compound & symmetry & theory & theoretical least direct gap [eV] & theoretical band gap with spin-orbit coupling [eV] \\
\hline
ordered Rb0.375K0.625Cl & R-3m & hybrid DFT (HSE06) & 6.47 & 6.43 \\